DFT results

Within DFT-PBEsol, ZnGa$_2$HfN$_4$ (zinc gallium hafnium nitride) (space group I-42m) is found to have a mean atomic volume of 12.3 Å³ per atom.